Calculations on B on Si's site next to interstitial Co in diamond cubic Si (space group Fd-3m) (in its lowest form at each charge) with HSE06 yield a lowest principal elastic dipole moment at charge 0 (positive sign: defect expands the lattice) of -10.1 eV, a P2 (q = 0), elastic dipole tensor eigenvalue with P1 ≤ P2 ≤ P3 (positive for expansion) of -6.8 eV and a largest principal value of the elastic dipole tensor in charge state 0 (positive for lattice expansion) of -6.8 eV.

With HSE06, we obtain for a N interstitial defect (Nᵢ) in alpha-Al₂O₃ (lowest-energy state along the hop path) (remark: depends on the cell's size; not checked against measurements) a lowest principal elastic dipole moment at charge +3 and EF = Ev (positive sign: defect expands the lattice) of 1.9 eV, a middle of the three eigenvalues of the elastic dipole P, charge state q = +3, Fermi level pinned at the VBM, P > 0 for expansion of 1.9 eV and a most positive principal value of the elastic dipole tensor for charge state +3, Fermi level pinned at the VBM (positive for an expansive defect) of 46.9 eV.

With HSE06, we obtain for a pair made of F replacing O and an O vacancy (F(O)–V(O)) in tetragonal GeO₂ (lowest-energy structure taken separately for each charge) (remark: the supercell may bias an open shell's anisotropy; not checked against measurements) a lowest principal elastic dipole moment at charge 0 (positive sign: defect expands the lattice) of 7.3 eV, a P2 (q = 0), elastic dipole tensor eigenvalue with P1 ≤ P2 ≤ P3 (positive for expansion) of 15.4 eV and a largest principal value of the elastic dipole tensor in charge state 0 (positive for lattice expansion) of 17.2 eV.

Calculations on an oxygen divacancy (V(O)–V(O)) in rhombohedral LaAlO₃ (space group No. 167) (lowest-energy structure taken separately for each charge) with HSE06 (remark: rough, as the host's stress is far from linear; the supercell may bias an open shell's anisotropy; not checked against measurements) yield a lowest principal elastic dipole moment at charge +1 and EF = Ev (positive sign: defect expands the lattice) of -3.4 eV, a middle of the three eigenvalues of the elastic dipole P, charge state q = +1, Fermi level pinned at the VBM, P > 0 for expansion of -1.2 eV and a most positive principal value of the elastic dipole tensor for charge state +1, Fermi level pinned at the VBM (positive for an expansive defect) of 0.3 eV.

Calculations on a pair made of P replacing Si and a H interstitial defect (P(Si)–Hᵢ) in hafnon (HfSiO₄) (lowest-energy structure taken separately for each charge) with r²SCAN (remark: the pair may not be bound; not checked against measurements) yield a lowest principal elastic dipole moment at charge +2 and EF = Ev (positive sign: defect expands the lattice) of -1.7 eV, a middle of the three eigenvalues of the elastic dipole P, charge state q = +2, Fermi level pinned at the VBM, P > 0 for expansion of -0.4 eV and a most positive principal value of the elastic dipole tensor for charge state +2, Fermi level pinned at the VBM (positive for an expansive defect) of 5.5 eV.

Calculations on a N interstitial defect (Nᵢ) in beta-Ga₂O₃ (lowest-energy structure taken separately for each charge) with DD-r²SCAN (remark: not checked against measurements) yield a lowest principal elastic dipole moment at charge -1 and EF = Ev (positive sign: defect expands the lattice) of 6.4 eV, a middle of the three eigenvalues of the elastic dipole P, charge state q = -1, Fermi level pinned at the VBM, P > 0 for expansion of 10.2 eV and a most positive principal value of the elastic dipole tensor for charge state -1, Fermi level pinned at the VBM (positive for an expansive defect) of 17.8 eV.

Calculations on N on O's site next to N on O's site in wurtzite ZnO (space group P63mc) (in its lowest form at each charge) with HSEsol (remark: not checked against measurements) yield a lowest principal elastic dipole moment at charge +2 and EF = Ev (positive sign: defect expands the lattice) of 10.3 eV, a middle of the three eigenvalues of the elastic dipole P, charge state q = +2, Fermi level pinned at the VBM, P > 0 for expansion of 12.8 eV and a most positive principal value of the elastic dipole tensor for charge state +2, Fermi level pinned at the VBM (positive for an expansive defect) of 14.0 eV.

Calculations on a pair made of Ag replacing Co and a Co vacancy (Ag(Co)–V(Co)) in fluorite-type CoSi₂ (space group No. 225) (lowest-energy state along the hop path) with GGA-PBEsol (remark: not checked against measurements) yield a lowest eigenvalue of the elastic dipole tensor (positive for lattice expansion) of 5.3 eV, a middle principal value of the elastic dipole tensor Pij (positive = expands the crystal) of 8.4 eV and a largest eigenvalue of the defect force-dipole tensor (positive when the defect expands the lattice) of 9.0 eV.

With HSE06, we obtain for a Sn interstitial defect (Snᵢ) in monoclinic HfO₂ (lowest-energy state along the hop path) (remark: a rival form or path lies close; not checked against measurements) a lowest principal elastic dipole moment at charge +4 and EF = Ev (positive sign: defect expands the lattice) of 1.7 eV, a middle of the three eigenvalues of the elastic dipole P, charge state q = +4, Fermi level pinned at the VBM, P > 0 for expansion of 26.4 eV and a most positive principal value of the elastic dipole tensor for charge state +4, Fermi level pinned at the VBM (positive for an expansive defect) of 36.7 eV.

Calculations on a pair made of a Si vacancy and an O interstitial defect (V(Si)–Oᵢ) in 4H-SiC (lowest-energy structure taken separately for each charge) with DD-r²SCAN (remark: not checked against measurements) yield a lowest principal elastic dipole moment at charge -1 and EF = Ev (positive sign: defect expands the lattice) of -14.7 eV, a middle of the three eigenvalues of the elastic dipole P, charge state q = -1, Fermi level pinned at the VBM, P > 0 for expansion of 6.5 eV and a most positive principal value of the elastic dipole tensor for charge state -1, Fermi level pinned at the VBM (positive for an expansive defect) of 14.4 eV.

Calculations on a pair made of Mg replacing Al and an Al vacancy (Mg(Al)–V(Al)) in AlN (lowest-energy structure taken separately for each charge) with r²SCAN (remark: the pair may not be bound; not checked against measurements) yield a lowest principal elastic dipole moment at charge -2 and EF = Ev (positive sign: defect expands the lattice) of -4.2 eV, a middle of the three eigenvalues of the elastic dipole P, charge state q = -2, Fermi level pinned at the VBM, P > 0 for expansion of 19.7 eV and a most positive principal value of the elastic dipole tensor for charge state -2, Fermi level pinned at the VBM (positive for an expansive defect) of 23.5 eV.

Calculations on Br replacing O (Br(O)) in bixbyite In₂O₃ (space group No. 206) (lowest-energy structure taken separately for each charge) with DD-r²SCAN (remark: not checked against measurements) yield a lowest principal elastic dipole moment at charge +3 and EF = Ev (positive sign: defect expands the lattice) of 18.9 eV, a middle of the three eigenvalues of the elastic dipole P, charge state q = +3, Fermi level pinned at the VBM, P > 0 for expansion of 23.3 eV and a most positive principal value of the elastic dipole tensor for charge state +3, Fermi level pinned at the VBM (positive for an expansive defect) of 26.9 eV.

With GGA-PBEsol, we obtain for substitutional Ge (Ge(Ti)) in hexagonal close-packed Ti (remark: this method missed its lab check) a lowest eigenvalue of the elastic dipole tensor (positive for lattice expansion) of -3.5 eV, a middle principal value of the elastic dipole tensor Pij (positive = expands the crystal) of -3.5 eV and a largest eigenvalue of the defect force-dipole tensor (positive when the defect expands the lattice) of -2.9 eV.

With HSE06, we obtain for interstitial Hf in α-quartz SiO2 (space group P3221) (in the lowest form on its migration path) (remark: depends on the cell's size; a rival form or path lies close; not checked against measurements) a lowest principal elastic dipole moment at charge +4 and EF = Ev (positive sign: defect expands the lattice) of -14.1 eV, a middle of the three eigenvalues of the elastic dipole P, charge state q = +4, Fermi level pinned at the VBM, P > 0 for expansion of -5.1 eV and a most positive principal value of the elastic dipole tensor for charge state +4, Fermi level pinned at the VBM (positive for an expansive defect) of -2.7 eV.

Calculations on a Ga interstitial defect (Gaᵢ) in MgO (lowest-energy state along the hop path) with r²SCAN (remark: a rival form or path lies close; not checked against measurements) yield a lowest principal elastic dipole moment at charge +1 and EF = Ev (positive sign: defect expands the lattice) of 26.2 eV, a middle of the three eigenvalues of the elastic dipole P, charge state q = +1, Fermi level pinned at the VBM, P > 0 for expansion of 26.2 eV and a most positive principal value of the elastic dipole tensor for charge state +1, Fermi level pinned at the VBM (positive for an expansive defect) of 39.7 eV.

Calculations on a vacancy of As in zinc-blende GaAs (space group F-43m) (in its lowest form at each charge) with r²SCAN yield a lowest principal elastic dipole moment at charge -1 and EF = Ev (positive sign: defect expands the lattice) of -16.2 eV, a middle of the three eigenvalues of the elastic dipole P, charge state q = -1, Fermi level pinned at the VBM, P > 0 for expansion of -16.2 eV and a most positive principal value of the elastic dipole tensor for charge state -1, Fermi level pinned at the VBM (positive for an expansive defect) of -2.0 eV.